First-principles data

crystal	symmetry	system	functional	remark	surface formation energy [J/m^2]
V₂SiO₄	Fd3̄m	(111) facet	r2SCAN+U	-	2.08
Ni₄Cu₃LaO₁₂	Im3̄	(411) facet	r²SCAN	-	1.58
VNi₂₄Zn₅O₃₀	C2/m	(201̄) facet	r2SCAN+U	may be polar	1.50
InZr₄C₂	P6₃/mmc	(101̄1) facet	r²SCAN	-	1.93
Al₂Ni₃Si₃	Pmmn	(115) facet, spin-paired calculation	r²SCAN	-	1.66
RbKTa2Te2O12	Imm2	(013) surface	r²SCAN	may be polar	1.14
Ti₂AgLaO₆	R32	(011̄8) facet	r²SCAN	-	1.06
AgSbO₃ (silver antimonate)	Pmma	(001) facet	r²SCAN	-	0.79
Sn₄Ag₂Ca₅	Pbam	(111) facet	r²SCAN	perhaps lowered by a distortion	0.70
Ca₄Ba₃H₁₂BrCl	P6̄	(112̄0) facet	r²SCAN	-	0.41
Ni₃Tm₂Si₅	Ibam	(010) facet, spin-paired calculation	r²SCAN	-	1.61
SnRhTi	F4̄3m	(331) facet	r²SCAN	-	1.33
Ni₄ScSi	Cccm	(130) facet, spin-paired calculation	r²SCAN	-	2.12
Sc₆K₂Te₉	P3̄m1	(101̄0) facet	r2SCAN+rVV10	-	0.60
SrMgPI	P3m1	(11-20) surface	r²SCAN	-	0.53
SnNaP	P6₃mc	(0001) facet	r2SCAN+rVV10	may be polar	0.77
Pb₈AgLi₆Cl₂₄	C2	(100) facet	r²SCAN	-	0.07
InTaOs₂	Fm3̄m	(100) facet	r²SCAN	-	2.83
Ga₃Ni₂LiNa	R3m	(0001) facet, spin-paired calculation	r²SCAN	-	0.26
Cu₅S₃	C2/m	(201) facet	GGA-PBEsol	perhaps lowered by a distortion	0.44
In₂PdY	Cmcm	(112) facet	r²SCAN	-	1.09
SnInIr	F4̄3m	(331) facet	r²SCAN	-	1.01
WC-type ruthenium monoboride	-	(213̄0) facet	r²SCAN	-	3.11
Li₄TiO₄ (lithium orthotitanate)	Cmcm	(110) facet	r²SCAN	-	0.57